Relaxed structures from a DFT study of SiH3 adsorbed on Si-terminated tetragonal WSi2(112) precovered with 18.5 W per nm²

They can include metastable forms and reference structures, such as a clean host or a free molecule. Learned potentials proposed many of the starting structures, and made any amorphous part.

A slab (H3Si61W47), relaxed in rev-vdW-DF2 with the first 48 atoms held:
111
Lattice="12.8777 0 0 -3.2607 9.6582 0 0 0 27.5" pbc="T T F"
Si 3.079 3.092 6
Si 9.518 3.092 6
Si -0.154 6.311 6
Si 6.285 6.311 6
Si 3.051 9.531 6
Si 9.49 9.531 6
Si 5.51 2.3 6.67
Si 11.949 2.3 6.67
Si 2.276 5.519 6.67
Si 8.715 5.519 6.67
Si -0.957 8.739 6.67
Si 5.482 8.739 6.67
W 1.479 1.485 7.322
W 7.918 1.485 7.322
W 4.685 4.705 7.322
W 11.124 4.705 7.322
W 1.451 7.924 7.322
W 7.89 7.924 7.322
Si 3.887 0.671 7.973
Si 10.326 0.671 7.973
Si 0.654 3.89 7.973
Si 7.093 3.89 7.973
Si 3.86 7.109 7.973
Si 10.299 7.109 7.973
Si 3.085 3.098 8.643
Si 9.524 3.098 8.643
Si -0.148 6.317 8.643
Si 6.29 6.317 8.643
Si 3.057 9.537 8.643
Si 9.496 9.537 8.643
W 5.493 2.283 9.294
W 11.932 2.283 9.294
W 2.26 5.503 9.294
W 8.699 5.503 9.294
W -0.973 8.722 9.294
W 5.465 8.722 9.294
Si 1.462 1.468 9.946
Si 7.901 1.468 9.946
Si 4.668 4.688 9.946
Si 11.107 4.688 9.946
Si 1.435 7.907 9.946
Si 7.874 7.907 9.946
Si 3.893 0.676 10.616
Si 10.332 0.676 10.616
Si 0.66 3.896 10.616
Si 7.099 3.896 10.616
Si 3.866 7.115 10.616
Si 10.304 7.115 10.616
W 3.073 3.08 11.301
W 9.512 3.08 11.274
W -0.153 6.304 11.309
W 6.266 6.31 11.277
W 3.05 9.522 11.313
W 9.475 9.531 11.302
Si 5.501 2.288 11.907
Si 8.713 5.53 11.86
Si -0.976 8.725 11.941
Si 11.917 2.275 11.958
Si 2.252 5.485 11.969
Si 5.445 8.7 11.954
Si 11.111 4.699 12.546
Si 1.462 1.487 12.608
Si 7.921 1.458 12.621
Si 4.681 4.697 12.599
Si 1.464 7.916 12.6
Si 7.874 7.915 12.578
W 7.114 3.953 13.145
W 3.918 0.657 13.19
W 10.301 7.154 13.226
W 10.317 0.681 13.275
W 0.662 3.897 13.283
W 3.848 7.082 13.274
Si 9.481 3.029 13.932
Si 3.08 3.104 13.945
Si -0.123 6.261 13.917
Si 9.434 9.536 13.942
Si 6.228 6.29 13.976
Si 3.087 9.492 14.035
Si 8.666 5.644 14.36
Si 5.87 2.37 14.538
Si 5.438 8.61 14.63
Si -0.922 8.869 14.636
Si 11.851 2.353 14.732
Si 2.218 5.405 14.799
W 10.967 4.748 15.095
W 1.401 1.575 15.198
W 7.828 7.844 15.219
W 1.453 8.018 15.21
W 4.845 4.594 15.261
W 8.019 1.296 15.392
W 3.949 1.398 15.813
W 7.995 3.882 15.998
W 10.525 0.61 16.094
W 3.774 6.899 16.233
W 0.417 4.042 16.253
W -0.922 6.896 16.303
W -2.848 8.929 16.43
W 6.546 6.063 16.738
W 9.241 6.199 16.768
W 2.961 9.589 16.821
W 10.392 3.039 16.912
W 2.863 3.925 16.986
W 5.973 2.667 17.107
W 5.446 8.561 17.106
W -0.214 1.676 17.314
W 1.457 6.278 17.314
W -0.36 9.242 17.286
Si 3.842 1.832 18.215
H 2.808 3.083 18.7
H 5.247 2.197 18.929
H 3.313 0.541 19.047

A slab (H3Si61W47), relaxed in rev-vdW-DF2 with the first 48 atoms held:
111
Lattice="12.8777 0 0 -3.2607 9.6582 0 0 0 27.5" pbc="T T F"
Si 3.079 3.092 6
Si 9.518 3.092 6
Si -0.154 6.311 6
Si 6.285 6.311 6
Si 3.051 9.531 6
Si 9.49 9.531 6
Si 5.51 2.3 6.67
Si 11.949 2.3 6.67
Si 2.276 5.519 6.67
Si 8.715 5.519 6.67
Si -0.957 8.739 6.67
Si 5.482 8.739 6.67
W 1.479 1.485 7.322
W 7.918 1.485 7.322
W 4.685 4.705 7.322
W 11.124 4.705 7.322
W 1.451 7.924 7.322
W 7.89 7.924 7.322
Si 3.887 0.671 7.973
Si 10.326 0.671 7.973
Si 0.654 3.89 7.973
Si 7.093 3.89 7.973
Si 3.86 7.109 7.973
Si 10.299 7.109 7.973
Si 3.085 3.098 8.643
Si 9.524 3.098 8.643
Si -0.148 6.317 8.643
Si 6.29 6.317 8.643
Si 3.057 9.537 8.643
Si 9.496 9.537 8.643
W 5.493 2.283 9.294
W 11.932 2.283 9.294
W 2.26 5.503 9.294
W 8.699 5.503 9.294
W -0.973 8.722 9.294
W 5.465 8.722 9.294
Si 1.462 1.468 9.946
Si 7.901 1.468 9.946
Si 4.668 4.688 9.946
Si 11.107 4.688 9.946
Si 1.435 7.907 9.946
Si 7.874 7.907 9.946
Si 3.893 0.676 10.616
Si 10.332 0.676 10.616
Si 0.66 3.896 10.616
Si 7.099 3.896 10.616
Si 3.866 7.115 10.616
Si 10.304 7.115 10.616
W 3.067 3.081 11.303
W 9.509 3.083 11.273
W -0.151 6.309 11.301
W 6.267 6.304 11.28
W 3.055 9.518 11.305
W 9.473 9.532 11.312
Si 5.496 2.281 11.913
Si 8.71 5.522 11.872
Si 5.45 8.699 11.942
Si 11.913 2.276 11.954
Si 2.257 5.483 11.956
Si -0.975 8.732 11.958
Si 11.107 4.706 12.53
Si 1.456 1.49 12.624
Si 7.929 1.464 12.604
Si 4.679 4.681 12.595
Si 1.461 7.929 12.576
Si 7.876 7.912 12.572
W 3.93 0.672 13.213
W 7.115 3.928 13.163
W 10.294 7.152 13.229
W 10.311 0.675 13.257
W 0.649 3.901 13.273
W 3.85 7.076 13.275
Si -0.119 6.292 13.891
Si 9.467 3.013 13.99
Si 3.059 3.079 13.972
Si 6.243 6.281 13.964
Si 3.099 9.509 13.995
Si 9.438 9.536 13.978
Si 8.67 5.614 14.392
Si 5.806 2.296 14.534
Si 5.441 8.622 14.597
Si 11.893 2.392 14.688
Si -0.897 8.913 14.713
Si 2.212 5.436 14.771
W 10.995 4.771 15.071
W 1.362 1.583 15.234
W 4.847 4.598 15.226
W 7.824 7.838 15.208
W 1.496 8.02 15.174
W 8.012 1.272 15.408
W 10.613 0.625 16.019
W 3.897 1.4 15.951
W 7.767 3.847 16
W 0.45 4.093 16.246
W 3.843 6.886 16.236
W -0.897 6.86 16.28
W -2.864 8.75 16.472
W 10.386 3.047 16.832
W 2.948 3.936 16.826
W 6.548 6.076 16.755
W 9.219 6.103 16.783
W 2.931 9.47 16.825
W 5.849 2.53 17.074
W 5.535 8.616 17.054
W -0.2 1.806 17.345
W 1.538 6.367 17.287
W -0.211 9.1 17.316
Si -2.419 9.454 18.763
H 0.502 1.423 19.066
H -0.73 9.527 19.075
H -2.757 8.998 20.145

A slab (H3Si61W47), relaxed in rev-vdW-DF2 with the first 48 atoms held:
111
Lattice="12.8777 0 0 -3.2607 9.6582 0 0 0 27.5" pbc="T T F"
Si 3.079 3.092 6
Si 9.518 3.092 6
Si -0.154 6.311 6
Si 6.285 6.311 6
Si 3.051 9.531 6
Si 9.49 9.531 6
Si 5.51 2.3 6.67
Si 11.949 2.3 6.67
Si 2.276 5.519 6.67
Si 8.715 5.519 6.67
Si -0.957 8.739 6.67
Si 5.482 8.739 6.67
W 1.479 1.485 7.322
W 7.918 1.485 7.322
W 4.685 4.705 7.322
W 11.124 4.705 7.322
W 1.451 7.924 7.322
W 7.89 7.924 7.322
Si 3.887 0.671 7.973
Si 10.326 0.671 7.973
Si 0.654 3.89 7.973
Si 7.093 3.89 7.973
Si 3.86 7.109 7.973
Si 10.299 7.109 7.973
Si 3.085 3.098 8.643
Si 9.524 3.098 8.643
Si -0.148 6.317 8.643
Si 6.29 6.317 8.643
Si 3.057 9.537 8.643
Si 9.496 9.537 8.643
W 5.493 2.283 9.294
W 11.932 2.283 9.294
W 2.26 5.503 9.294
W 8.699 5.503 9.294
W -0.973 8.722 9.294
W 5.465 8.722 9.294
Si 1.462 1.468 9.946
Si 7.901 1.468 9.946
Si 4.668 4.688 9.946
Si 11.107 4.688 9.946
Si 1.435 7.907 9.946
Si 7.874 7.907 9.946
Si 3.893 0.676 10.616
Si 10.332 0.676 10.616
Si 0.66 3.896 10.616
Si 7.099 3.896 10.616
Si 3.866 7.115 10.616
Si 10.304 7.115 10.616
W 3.071 3.083 11.305
W 9.508 3.078 11.275
W -0.156 6.306 11.305
W 6.266 6.313 11.271
W 3.053 9.515 11.313
W 9.476 9.533 11.3
Si 5.5 2.285 11.909
Si 8.715 5.528 11.866
Si -0.974 8.73 11.95
Si 11.909 2.271 11.964
Si 2.247 5.479 11.969
Si 5.445 8.702 11.952
Si 11.109 4.695 12.544
Si 1.455 1.49 12.617
Si 7.915 1.461 12.618
Si 4.683 4.688 12.588
Si 1.459 7.917 12.585
Si 7.881 7.924 12.564
W 7.111 3.951 13.14
W 3.927 0.671 13.207
W 10.294 7.155 13.222
W 10.305 0.672 13.282
W 0.652 3.886 13.276
W 3.851 7.069 13.289
Si 9.462 3.012 13.947
Si -0.14 6.264 13.911
Si 6.273 6.326 13.917
Si 9.436 9.546 13.944
Si 3.089 3.079 13.975
Si 3.08 9.491 14.025
Si 8.66 5.638 14.381
Si 5.84 2.333 14.528
Si 5.436 8.596 14.648
Si 11.847 2.343 14.746
Si -0.908 8.899 14.674
Si 2.219 5.421 14.787
W 10.926 4.735 15.085
W 1.395 1.577 15.214
W 4.925 4.658 15.214
W 7.853 7.874 15.198
W 1.459 7.979 15.184
W 8.006 1.271 15.424
W 3.959 1.297 15.907
W 7.915 3.846 15.982
W 10.522 0.607 16.117
W 0.38 4.124 16.206
W 3.803 6.867 16.248
W -0.995 6.878 16.27
W -2.867 9 16.447
W 6.567 6.085 16.711
W 3.056 3.728 16.775
W 9.235 6.215 16.775
W 2.919 9.52 16.827
W 10.415 3.008 16.929
W 5.824 2.61 17.041
W 5.431 8.556 17.119
W 1.351 6.308 17.273
W -0.267 9.076 17.263
W -0.159 1.8 17.408
Si 1.185 3.802 18.549
H 2.877 3.402 18.598
H 0.58 2.234 19.07
H 1.119 4.351 19.942

A slab (H3Si61W47), relaxed in rev-vdW-DF2 with the first 48 atoms held:
111
Lattice="12.8777 0 0 -3.2607 9.6582 0 0 0 27.5" pbc="T T F"
Si 3.079 3.092 6
Si 9.518 3.092 6
Si -0.154 6.311 6
Si 6.285 6.311 6
Si 3.051 9.531 6
Si 9.49 9.531 6
Si 5.51 2.3 6.67
Si 11.949 2.3 6.67
Si 2.276 5.519 6.67
Si 8.715 5.519 6.67
Si -0.957 8.739 6.67
Si 5.482 8.739 6.67
W 1.479 1.485 7.322
W 7.918 1.485 7.322
W 4.685 4.705 7.322
W 11.124 4.705 7.322
W 1.451 7.924 7.322
W 7.89 7.924 7.322
Si 3.887 0.671 7.973
Si 10.326 0.671 7.973
Si 0.654 3.89 7.973
Si 7.093 3.89 7.973
Si 3.86 7.109 7.973
Si 10.299 7.109 7.973
Si 3.085 3.098 8.643
Si 9.524 3.098 8.643
Si -0.148 6.317 8.643
Si 6.29 6.317 8.643
Si 3.057 9.537 8.643
Si 9.496 9.537 8.643
W 5.493 2.283 9.294
W 11.932 2.283 9.294
W 2.26 5.503 9.294
W 8.699 5.503 9.294
W -0.973 8.722 9.294
W 5.465 8.722 9.294
Si 1.462 1.468 9.946
Si 7.901 1.468 9.946
Si 4.668 4.688 9.946
Si 11.107 4.688 9.946
Si 1.435 7.907 9.946
Si 7.874 7.907 9.946
Si 3.893 0.676 10.616
Si 10.332 0.676 10.616
Si 0.66 3.896 10.616
Si 7.099 3.896 10.616
Si 3.866 7.115 10.616
Si 10.304 7.115 10.616
W 3.071 3.085 11.294
W 9.505 3.081 11.276
W -0.157 6.306 11.298
W 6.272 6.306 11.278
W 3.054 9.521 11.304
W 9.476 9.536 11.308
Si 5.503 2.278 11.917
Si 8.71 5.524 11.87
Si 5.446 8.7 11.947
Si 11.911 2.279 11.954
Si 2.251 5.486 11.957
Si -0.968 8.728 11.954
Si 11.101 4.704 12.541
Si 1.462 1.487 12.607
Si 7.928 1.459 12.609
Si 4.685 4.689 12.591
Si 1.462 7.925 12.591
Si 7.876 7.919 12.579
W 3.926 0.667 13.204
W 7.117 3.931 13.17
W 10.296 7.147 13.213
W 10.316 0.681 13.258
W 0.638 3.897 13.265
W 3.858 7.075 13.264
Si 3.049 3.124 13.914
Si -0.115 6.274 13.911
Si 9.457 3.024 13.993
Si 6.247 6.295 13.978
Si 3.097 9.493 14.044
Si 9.436 9.528 13.956
Si 8.666 5.63 14.383
Si 5.837 2.295 14.539
Si 5.437 8.626 14.608
Si 11.846 2.386 14.693
Si -0.902 8.913 14.676
Si 2.171 5.425 14.766
W 10.977 4.792 15.106
W 1.363 1.599 15.214
W 4.842 4.615 15.227
W 7.86 7.861 15.239
W 1.457 8.004 15.186
W 8.031 1.302 15.395
W 3.872 1.633 15.903
W 10.554 0.628 16.045
W 7.785 3.869 16.026
W 3.813 6.865 16.196
W 0.411 4.039 16.255
W -0.832 6.919 16.308
W -2.799 8.963 16.464
W 10.333 3.054 16.849
W 6.572 6.112 16.76
W 9.295 6.191 16.752
W 2.897 4.023 16.879
W 2.688 9.491 17.048
W 5.897 2.559 17.098
W 5.455 8.586 17.062
W -0.014 9.229 17.228
W -0.279 1.724 17.335
W 1.587 6.263 17.464
H 1.398 9.648 18.444
Si 3.477 7.71 18.622
H 1.761 6.545 19.194
H 3.821 7.468 20.058

A slab (H3Si61W47), relaxed in rev-vdW-DF2 with the first 48 atoms held:
111
Lattice="12.8777 0 0 -3.2607 9.6582 0 0 0 27.5" pbc="T T F"
Si 3.079 3.092 6
Si 9.518 3.092 6
Si -0.154 6.311 6
Si 6.285 6.311 6
Si 3.051 9.531 6
Si 9.49 9.531 6
Si 5.51 2.3 6.67
Si 11.949 2.3 6.67
Si 2.276 5.519 6.67
Si 8.715 5.519 6.67
Si -0.957 8.739 6.67
Si 5.482 8.739 6.67
W 1.479 1.485 7.322
W 7.918 1.485 7.322
W 4.685 4.705 7.322
W 11.124 4.705 7.322
W 1.451 7.924 7.322
W 7.89 7.924 7.322
Si 3.887 0.671 7.973
Si 10.326 0.671 7.973
Si 0.654 3.89 7.973
Si 7.093 3.89 7.973
Si 3.86 7.109 7.973
Si 10.299 7.109 7.973
Si 3.085 3.098 8.643
Si 9.524 3.098 8.643
Si -0.148 6.317 8.643
Si 6.29 6.317 8.643
Si 3.057 9.537 8.643
Si 9.496 9.537 8.643
W 5.493 2.283 9.294
W 11.932 2.283 9.294
W 2.26 5.503 9.294
W 8.699 5.503 9.294
W -0.973 8.722 9.294
W 5.465 8.722 9.294
Si 1.462 1.468 9.946
Si 7.901 1.468 9.946
Si 4.668 4.688 9.946
Si 11.107 4.688 9.946
Si 1.435 7.907 9.946
Si 7.874 7.907 9.946
Si 3.893 0.676 10.616
Si 10.332 0.676 10.616
Si 0.66 3.896 10.616
Si 7.099 3.896 10.616
Si 3.866 7.115 10.616
Si 10.304 7.115 10.616
W 3.07 3.085 11.303
W 9.509 3.075 11.273
W -0.155 6.305 11.306
W 6.267 6.312 11.273
W 3.053 9.517 11.31
W 9.473 9.534 11.301
Si 5.5 2.286 11.909
Si 8.716 5.526 11.864
Si -0.972 8.729 11.944
Si 11.91 2.272 11.967
Si 2.245 5.481 11.975
Si 5.444 8.699 11.955
Si 11.11 4.693 12.548
Si 1.456 1.492 12.61
Si 7.92 1.458 12.615
Si 4.682 4.692 12.586
Si 1.459 7.918 12.594
Si 7.88 7.92 12.57
W 7.116 3.945 13.147
W 3.922 0.672 13.198
W 10.299 7.151 13.214
W 10.311 0.671 13.287
W 0.653 3.89 13.287
W 3.848 7.074 13.286
Si 9.466 3.016 13.943
Si -0.132 6.27 13.912
Si 6.265 6.319 13.933
Si 9.436 9.539 13.938
Si 3.082 3.09 13.96
Si 3.083 9.5 14.008
Si 8.667 5.64 14.373
Si 5.828 2.34 14.531
Si 5.43 8.608 14.643
Si 11.842 2.321 14.746
Si -0.928 8.893 14.654
Si 2.16 5.421 14.829
W 10.939 4.724 15.094
W 1.389 1.568 15.208
W 4.889 4.658 15.212
W 7.84 7.867 15.211
W 1.442 8.055 15.199
W 7.993 1.287 15.408
W 3.934 1.351 15.895
W 7.897 3.857 15.985
W 10.498 0.607 16.141
W 3.766 6.874 16.206
W 0.34 4.032 16.268
W -0.939 6.862 16.279
W -2.857 8.912 16.436
W 6.527 6.076 16.733
W 3.074 3.698 16.814
W 9.214 6.174 16.769
W 2.929 9.53 16.818
W 10.313 3.033 16.906
W 5.834 2.61 17.058
W 5.421 8.518 17.112
W -0.27 9.101 17.248
W -0.215 1.649 17.323
W 1.342 6.191 17.311
H 3.07 3.56 18.62
Si 1.264 4.005 18.605
H 1.176 5.718 19.097
H 1.117 3.553 20.023
